r2SCAN+U+rVV10 gives TiVO$_{4}$(OH) [No. 14] a modulus of elasticity in shear of 43 GPa and a tensile modulus of 106 GPa.

r2SCAN+rVV10 predicts that Li$_{3}$Sb(OH)$_{6}$Cl$_{2}$ [No. 166] has a modulus of elasticity in shear of 17 GPa and a tensile modulus of 44 GPa.

hybrid DFT (HSE06) gives Ca$_{3}$Ga$_{2}$Hf$_{2}$SiO$_{12}$ [No. 142] a computed band gap E$_{g}$ of 5.77 eV.

HSE06, as a correction to r2SCAN+rVV10 predicts that the (0001) WSeS surface [No. 164] (remark: about 0.7 eV more on a face of like energy) has an ionization energy of the lowest-energy surface (HSE06) of 4.24 eV and an electron affinity (EA) from the HSE06 hybrid functional of 3.27 eV.

DFT (r2SCAN) gives Ni$_{7}$Si [No. 212] a net magnetic moment μ of 0.40 Bohr magnetons per atom.

DFT (r2SCAN) predicts that the (011) surface of Gd8AgGa7O24 [P21/c] has a surface energy per unit area of 1.35 J/m².

r2SCAN+U+rVV10 gives ZnMo$_{2}$F$_{12}$ [No. 148] (remark: the magnetic order is undecided) a largest local moment of 0.50 μ_B, a saturation magnetization of 0.12 T and a min(E$_{non}$-FM) − E$_{FM}$ of 0.0 meV per magnetic atom.

r2SCAN+rVV10 predicts that Ba$_{2}$NdN$_{2}$ [No. 166] has an average surface energy of the equilibrium crystal shape of 0.47 J/m², a flatness of the minimum-surface-energy crystal shape of 1.28, an elongation of the Wulff polyhedron of 1, a sphericity (Wulff construction) of 0.91 and a 5 nm particle formation energy of -0.906 eV per atom.

hybrid DFT (HSE06) predicts that La$_{4}$Al$_{6}$O$_{15}$ [No. 15] has a net magnetic moment μ of 0.00 Bohr magnetons per atom.

DFT (r2SCAN) gives HfTi$_{2}$Ni$_{2}$ [No. 12] an E$_{f}$ of -0.30 eV per atom.

hybrid DFT (HSE06) gives La$_{2}$Mn$_{2}$O$_{3}$Se$_{2}$ [No. 139] an E$_{f}$ of -2.49 eV per atom.

DFT-PBEsol predicts that CaHf$_{3}$N$_{4}$ [No. 65] has an E$_{f}$ of -1.80 eV per atom.